Simulation summary

Compound, Space group, Theory, Remark, Formation energy [eV per atom]
Hg2Ga2S3Se, Cm, MS-B86bl, doubtful: it includes the strain energy of another functional's geometry, -0.2
Pt4AgTi3Cu2, Pmmm, revTPSS, doubtful: it includes the strain energy of another functional's geometry, -0.5
LuSc2InN, P4/mmm, r2SCAN, -, -1.2
AlInO2Cl2, Pmm2, rVV10, -, -2.0
Pb₂SnSSe₂, "P3̄m1, no. 164", optB86b-vdW, -, -0.6
ZrIrGa5, P4/mmm, r²SCAN+SOC, -, -0.5
Ca₂ZnNAs, "P2₁/m, no. 11", PBEsol+D3(BJ), doubtful: it includes the strain energy of another functional's geometry, -1.0
Hf2GaN, R3m, SCAN, -, -1.2